cubic intermetallic TaVRuAl (#216) was studied in r2SCAN, where its theoretical electronic band gap equals 0.00 eV.

Within HISS, a tetragonal ordered Hf0.4Zr0.6N(110) slab (#139) (9.1 Å slab) (remark: doubtful) is found to have a vacuum work function of 1.74 eV.

a tetragonal intermetallic Ba2Zn(110) slab (#139) (11.5 Å slab) was studied in HSE06, where its vacuum work function equals 2.47 eV.

monoclinic gold tin antimonide (Au5Sn2Sb2) (#12) was studied in PBEsol, where its mean atomic volume equals 23.4 Å³ per atom.